CaMgGe (calcium magnesium germanide) (space group Pnma, No. 62), (100) face, d_slab = 11.1 Å / HSE06 hybrid DFT / mean NN distance: 2.854 Å / height difference between the highest and lowest nuclei in the film: 10.47 Å / minimum interatomic distance: 2.690 Å
NiCo2O4 (space group Imma), neutral O vacancy (next to 3 Co and 1 Ni), 28-atom cell / r2SCAN meta-GGA / average displacement of first-nearest-neighbor atoms away from the defect site: 0.016 Å / maximum host-atom displacement: 0.170 Å
Ga2AlNP2 (space group Cm, No. 8), neutral Al_{P} (site 2 of 4), relative to the pure elements, supercell of 36 atoms / r2SCAN meta-GGA / formation energy E_f: 2.12 eV
Zr4PN2 (space group Cmcm, No. 63), neutral B_{i}, supercell of 28 atoms / r2SCAN+rVV10 / N(E) within ~0.4 eV of E_F: 0.406 states/eV per atom
Au2In3Sb (gold indium antimonide) (space group P-4m2, No. 115) / r2SCAN+SOC / N(E) within ~0.4 eV of E_F: 0.346 states/eV per atom
KBiSe2 (potassium bismuth selenide) (space group R3m, No. 160), (11-20) face, d_slab = 6.3 Å / HSE06 hybrid DFT / mean NN distance: 2.775 Å / height difference between the highest and lowest nuclei in the film: 4.993 Å / minimum interatomic distance: 2.567 Å
Y3Cu2Al intermetallic (space group P4/mmm, No. 123), neutral V_{Y} (14-fold site), supercell of 24 atoms / r2SCAN meta-GGA / N(E) within ~0.4 eV of E_F: 0.620 states/eV per atom
Ba2As (barium arsenide) (space group Fm-3m, No. 225), (110) face, d_slab = 13.6 Å / r2SCAN+SOC / calculated energy band gap: 0.00 eV
YScRuAg intermetallic (space group P4mm, No. 99), neutral B_{i}, supercell of 32 atoms / GGA-PBEsol / N(E) within ~0.4 eV of E_F: 0.602 states/eV per atom
Y2Pd3CuGa4 intermetallic (space group P-4m2, No. 115), neutral Y_{Pd} (4-fold site), supercell of 30 atoms / r2SCAN meta-GGA / N(E) within ~0.4 eV of E_F: 0.506 states/eV per atom
Mg2CuAlSe4 (magnesium copper aluminum selenide) (space group I-42m, No. 121), Zn_{Mg}, 1 of 8 replaced / HSE06 hybrid DFT / calculated largest spacing between adjacent energy levels near the Fermi level: 2.670 eV / calculated E_LUMO − E_HOMO: 2.670 eV
RbNaPtF6 (rubidium sodium platinum fluoride) (space group P312, No. 149) / M06-SX / calculated largest spacing between adjacent energy levels near the Fermi level: 5.943 eV / calculated E_LUMO − E_HOMO: 5.943 eV
La3IrNi2Sn3 intermetallic (space group P-62m, No. 189) / GGA-PBEsol / compression modulus: 99 GPa
TaOI2 (space group C2/m, No. 12) / HISS / calculated direct band gap: 2.310 eV
Zr2GaC (space group R-3m), (11-20) surface, 9.9 Å film / PET-OMAD-S (machine-learned potential) / surface energy per unit area: 2.26 J/m2
NbRu3 (space group P63/mmc), (0001) surface, 6.5 Å film / HSE06 hybrid DFT / calculated energy band gap: 0.00 eV [measured: bulk NbRu3 (phase not stated): band gap = 0 eV (a metal, no gap)]
Ba3Ta4O12 (barium tantalum oxide) (space group Im-3m, No. 229) / optB88-vdW / N(E) within ~0.4 eV of E_F: 0.166 states/eV per atom
SrMgPd2 (space group R-3m), (11-20) surface, 4.5 Å film / GGA-PBEsol / WF: 3.74 eV
HfTiPt2Se8 (hafnium titanium platinum selenide) (space group P2/m, No. 10) / MS-B86bl / N(E) within ~0.4 eV of E_F: 0.201 states/eV per atom
Sr3Ga2O6 (strontium gallium oxide) (space group I4/mmm, No. 139) / r2SCAN meta-GGA / ΔE_f: -2.68 eV per atom
TaNb2Mo3 intermetallic (space group P4/mmm, No. 123), (101) face, d_slab = 12.1 Å / SevenNet-0 (machine-learned potential) / surface energy per unit area: 2.89 J/m2
Mg5PbNb2Ir8 (space group Cmmm), middle pair / GGA-PBEsol (remark: doubtful: the average over energy may be far from the value at the Fermi level itself, and can even change the other way) / N(E) within ~0.4 eV of E_F: 0.403 states/eV per atom
NiV2Se6 (space group C2/m), sheet, 2 layers / r2SCAN+D3(BJ) / N(E) within ~0.2 eV of E_F: 0.290 states/eV per atom
HgPb2Br4 (mercury lead bromide) (space group C2/m, No. 12), (001) face, d_slab = 7.2 Å / GGA-PBEsol / surface energy per unit area: 0.16 J/m2
MgAg8Sn2 intermetallic (space group C2/m, No. 12), (110) face, d_slab = 3.9 Å / r2SCAN meta-GGA / N(E) within ~0.2 eV of E_F: 0.395 states/eV per atom
MgFeRh4Al2 intermetallic (space group P4/mmm, No. 123), Ga_{Al} (site 1 of 2), 1 of 8 replaced / MACE-MPA-0 (machine-learned potential) / substitution energy: 0.67 eV
L21-TiNi2Al(110) slab, d_slab = 8.2 Å / WC / N(E) within ~0.2 eV of E_F: 0.722 states/eV per atom
silver tetrachloroaurate (space group C2/c, No. 15), 2D sheet, N = 2 layers / rVV10 / electron affinity χ: 6.25 eV
In3As2Sb(110) slab (space group Cmc21, No. 36), d_slab = 13.0 Å / r2SCAN+D3(BJ) / electron affinity χ: 4.02 eV
Pt5Ga3 (space group Pbam) / GAM / ΔE_f: -0.73 eV per atom
AuIn2Sn2Sb (gold indium tin antimonide) (space group R-3m, No. 166), (11-20) face, d_slab = 10.8 Å / HSEsol (remark: doubtful) / N(E) within ~0.2 eV of E_F: 0.446 states/eV per atom
Li3MnO4 (space group Pmn21), F substituting for O (site 1 of 3), 6.25% F / HSE06 hybrid DFT / calculated largest spacing between adjacent energy levels near the Fermi level: 3.547 eV / calculated E_LUMO − E_HOMO: 3.547 eV / net magnetic moment of the simulation cell (spin only): 9 Bohr magnetons / maximum site-projected spin moment: 2.494 Bohr magnetons